DFT results

Task: estimate the PET-OMAD-S (machine-learned potential) result for ordered Hf$_{0.5}$Ti$_{0.5}$ in P4/mmm, #123.
Answer: volume 19.1 Å³/atom

Q: What does DFT-PBEsol give for rock-salt RbH?
A: The elastic constant C$_{44}$ is 7.66 GPa, the ν (Hill average) is 0.206, the longitudinal sound velocity v$_l$ (polycrystalline) is 2.993 km s⁻¹, the isotropic aggregate V$_S$ is 1.821 km s⁻¹ and the θ$_D$^el is 202.1 K.

Task: estimate the DFT-PBEsol result for BaAuSF in P4/nmm.
Answer: volume 20.0 Å³/atom

Q: What does DFT-r2SCAN give for TaTiMo$_2$ in Fm$\bar{3}$m, #225?
A: The E$_f$ is -0.11 eV per atom.